Within the Bethe-Salpeter equation (on r2SCAN's bands), Cl7 Ge1 Lu1 (space group P-3, #147) is found to have a Bethe-Salpeter binding energy E_b of the first singlet exciton of 2.984 eV, a first bright exciton energy above S_1 of 663 meV, an energy difference ΔE between the first non-dark singlet state and the lowest singlet state of 663 meV, a first bright exciton's total oscillator strength of 0.22 per nm³, a first bright exciton's oscillator strength in its most strongly absorbed polarisation of 0.3 per nm³ and a ΔE_ST of 434.4 meV. Within the Bethe-Salpeter equation (on r2SCAN's bands), Hf1 Li1 O3 Rb1 (space group Cmcm, #63) is found to have a Bethe-Salpeter binding energy E_b of the first singlet exciton of 1.039 eV, a first bright exciton energy above S_1 of 9 meV, a first bright exciton's total oscillator strength of 1.51 per nm³, a first bright exciton's oscillator strength in its most strongly absorbed polarisation of 4.5 per nm³ and a ΔE_ST of 225.8 meV.